Formula	System	Theory	Remark	Result
SnSe2 on In2Se3-oct	-	HSE06 with r²SCAN's spin-orbit shift	-	theoretical energy gap of In$_2$Se$_3$-oct 1.504 eV; theoretical energy gap of SnSe$_2$ 1.452 eV
tetragonal V$_3$B$_2$ (201) deposited on γ-Bi$_2$MoO$_6$ (100)	-	r²SCAN+rVV10	-	shortest nearest-neighbor distance across the interface 1.88 Å; interfacial dipole -0.11 eV
interface between Nb (110) and CeO$_2$ (110)	-	r²SCAN+rVV10	-	interfacial spacing d 1.31 Å
β-Al$_{0.75}$In$_{0.5}$Ga$_{0.75}$O$_3$–β-Al$_{1.25}$In$_{0.5}$Ga$_{0.25}$O$_3$ heterointerface (substrate: β-Al$_{1.25}$In$_{0.5}$Ga$_{0.25}$O$_3$($\bar{2}$01))	-	a dielectric-dependent hybrid with spin–orbit coupling	this method failed a lab check: barrier for holes	VBO (β-Al$_{0.75}$In$_{0.5}$Ga$_{0.75}$O$_3$ − β-Al$_{1.25}$In$_{0.5}$Ga$_{0.25}$O$_3$) 0.199 eV
orthorhombic La$_2$TiO$_5$ (001) deposited on zinc-blende ZnTe (110)	-	r²SCAN+rVV10	-	interfacial work of separation 0.47 J/m²; shortest nearest-neighbor distance across the interface 1.89 Å; interfacial dipole -1.41 eV
Gd$_3$Si$_5$/Si (110), with Sc segregation	-	r2SCAN meta-GGA	-	specific interface energy γ$_i$ 0.36 J/m²
ML MoSSe (S side down) supported on CoSi$_2$ (111)	-	r²SCAN+rVV10 with HSE06 band edges	this method failed a lab check: a barrier's change between two contacts, against spectra	electron injection barrier 0.758 eV; hole injection barrier 1.189 eV
Mo$_3$Al/a-Al$_2$O$_3$ gate stack	-	r2SCAN meta-GGA	a learned potential made the glass; this method failed a lab check: effective work function on HfO₂	WF_eff 3.854 eV
4H-SiC–a-Al$_{0.8}$Nd$_{0.2}$O$_{1.5}$ interface	-	r²SCAN with hybrid band edges	a learned potential made the glass; 4f levels left out	VBO (hole barrier) 2.684 eV
orthorhombic Mo$_2$C (010) on a triclinic HfZrO$_4$ (101) [baddeleyite (-101)] substrate	-	r²SCAN+rVV10 with HSE06 band edges	this method failed a lab check: a barrier's change between two metals on one substrate	electron injection barrier 1.25 eV; hole injection barrier 4.12 eV
B2 HoRh (110) deposited on orthorhombic BaTiO$_3$ (010)	-	r²SCAN+rVV10	this method failed a lab check: work of separation	interfacial work of separation 1.88 J/m²
monoclinic TaSe$_3$ (10$\bar{1}$) deposited on h-YInO$_3$ (11$\bar{2}$0)	-	r²SCAN+rVV10	this method failed a lab check: work of separation	interfacial work of separation 0.43 J/m²
crystalline NbAlC2 on amorphous HfO2	-	r2SCAN meta-GGA	a learned potential made the glass	metal work function after separation from the dielectric 4.321 eV; work of separation W$_{sep}$ without relaxation 2.833 J/m²
P-6m2 TaN(10-10) on I-42d ZnGeAs2(100)	-	r²SCAN+rVV10	-	shortest nearest-neighbor distance across the interface 1.94 Å; interfacial dipole 0.91 eV
C_As at the Pt(001)/GaAs(001) interface	at a coverage of 1.56 × 10¹⁴ atoms cm⁻²	HSE06 hybrid DFT	an idealized interface; the same calculation in r2SCAN failed its lab check on Si and Ge	n-type SBH 1.01 eV; SBH for holes 0.34 eV
cubic SrTiO$_3$ (110) deposited on monoclinic MgV$_2$O$_6$ (001)	-	r²SCAN+rVV10	-	interfacial work of separation 1.25 J/m²; shortest nearest-neighbor distance across the interface 1.76 Å; interfacial dipole -0.42 eV
InP$_{0.625}$As$_{0.375}$–In$_{0.375}$Ga$_{0.625}$As$_{0.9375}$P$_{0.0625}$ heterointerface (substrate: InP(001))	-	HSE06 with spin–orbit coupling	-	CBO (In0.375Ga0.625As0.9375P0.0625 − InP0.625As0.375) -0.089 eV; VBO (InP0.625As0.375 − In0.375Ga0.625As0.9375P0.0625) -0.223 eV; theoretical energy gap of InP0.625As0.375 0.956 eV; theoretical energy gap of In$_{0.375}$Ga$_{0.625}$As$_{0.9375}$P$_{0.0625}$ 0.644 eV
hexagonal Pt$_2$B (10$\bar{1}$0) on a tetragonal CuGaSe$_2$ (103) substrate	-	r²SCAN+rVV10 with HSE06 band edges	this method failed a lab check: a barrier's change between two metals on one substrate	electron injection barrier 0.69 eV; hole injection barrier 0.67 eV
orthorhombic CuSbS$_2$ (100)/rhombohedral SbI$_3$ (10$\bar{1}$1) interface	-	r²SCAN+rVV10 with HSE06 band edges	-	VBO (CuSbS$_2$ − SbI$_3$) 0.78 eV; CBO (CuSbS$_2$ − SbI$_3$) 0.23 eV
TiSi$_2$ (010) [Cmcm] deposited on tetragonal InGaAs$_2$ (100) [zincblende (110)]	-	r²SCAN+rVV10	this method failed a lab check: work of separation	interfacial work of separation 1.81 J/m²
hexagonal MoS$_2$ (0001) deposited on α-Ge$_3$N$_4$ (10$\bar{1}$0)	-	r²SCAN+rVV10	-	interfacial work of separation 0.55 J/m²; shortest nearest-neighbor distance across the interface 2.41 Å; interfacial dipole -0.84 eV
O as an interstitial at the interface of TiSi(010) on Si(110)	1.59×10¹⁴ per cm²	HSE06 hybrid DFT	a nearly equal site gives another shift; the contact is strongly strained; an idealized interface; the same calculation in r2SCAN failed its lab check	E$_{seg}$ (from bulk Si) -0.45 eV; dopant energy at the interface relative to that in bulk TiSi -1.93 eV; site energy inside TiSi with respect to that inside Si 1.47 eV
interface between Sn (100) and ZnAl$_2$O$_4$ (001)	-	r²SCAN+rVV10 with HSE06 band edges	-	electron injection barrier 2.54 eV
Ni solute in Pt at 400 K	-	r2SCAN meta-GGA	-	grain-boundary segregation free energy ΔG$_{seg}$ -0.047 eV; most negative segregation energy -0.149 eV; change in crystal volume due to one solute atom -3.581 Å3